Simulation summary

r2SCAN predicts that monoclinic KBa2AcO4 in No. 10 has a formation energy of -2.71 eV/atom.

r2SCAN predicts that hexagonal LaPtCu4 in No. 187 has a formation energy of -0.38 eV/atom.

r2SCAN+rVV10 gives monoclinic CsAlThS4 in No. 11 a formation energy of -1.85 eV/atom.

r2SCAN+rVV10 gives triclinic C14H8Br2N2O2Re in No. 2 a formation energy of -0.18 eV/atom.

r2SCAN predicts that monoclinic KLiRhF5 in No. 15 has a formation energy of -2.51 eV/atom.

r2SCAN+rVV10 gives hexagonal CsK4AgP2 in No. 194 a formation energy of -0.39 eV/atom.

r2SCAN predicts that LaScO2S in P4mm has a formation energy of -3.40 eV/atom.

r2SCAN predicts that monoclinic Na6Si2S7 in No. 15 has a formation energy of -1.25 eV/atom.

r2SCAN+rVV10 predicts that tetragonal K8SrPo6 in No. 121 has a formation energy of -1.11 eV/atom.

r2SCAN gives monoclinic BaCaAu in No. 14 a formation energy of -0.56 eV/atom.

r2SCAN gives rhombohedral Ca3Pd2Zn7 in No. 166 a formation energy of -0.42 eV/atom.

r2SCAN+rVV10 gives monoclinic C16H14CuN8 in No. 14 a formation energy of 0.01 eV/atom.

r2SCAN gives orthorhombic CsMoO2(PO4) in No. 70 a formation energy of -2.33 eV/atom.

r2SCAN predicts that AgSnTeS4 in Imma has a formation energy of -0.13 eV/atom.

r2SCAN+rVV10 gives rhombohedral Ba2CuO2Br in No. 166 a formation energy of -2.28 eV/atom.

r2SCAN predicts that monoclinic TiTa in No. 11 has a formation energy of 0.05 eV/atom.